Computed values

gaseous Mg(EtCp)F, name: (ethylcyclopentadienyl)fluoromagnesium by ωB97M-V without VV10//ωB97X-D3(BJ) (remark: not checked against measurements) => mean static electronic polarizability 14.2 Å³
gaseous Fe(CO)3(PF3), name: tricarbonyl(trifluorophosphine)iron by ωB97M-V without VV10//ωB97X-D3(BJ) (remark: not checked against measurements; a ground state's spin is unsure) => mean static electronic polarizability 15.4 Å³
gaseous La(NEtMe)2(OH), name: bis(ethylmethylamido)(hydroxo)lanthanum by ωB97M-V without VV10//ωB97X-D3(BJ) (remark: not checked against measurements) => mean static electronic polarizability 22.1 Å³
gaseous SePhCl, name: chloro(phenyl)selenium by ωB97M-V without VV10//ωB97X-D3(BJ) (remark: not checked against measurements) => mean static electronic polarizability 16.9 Å³
gaseous IrCp(vtms), name: (cyclopentadienyl)(vinyltrimethylsilane)iridium by ωB97M-V without VV10//ωB97X-D3(BJ) (remark: not checked against measurements) => mean static electronic polarizability 25.7 Å³